First-principles data

* MgNbRh2 (I4/mmm): r²SCAN mean Bader basin volume (Mg) 5.0 Å³, mean Bader basin volume (Nb) 13.8 Å³, mean Bader basin volume (Rh) 21.1 Å³